Simulation summary

According to DFT (PBEsol), monoclinic ordered CaAuAgSi0.5Ge1.5 in C2, no. 5 has a volume of 19.5 Å³ per atom.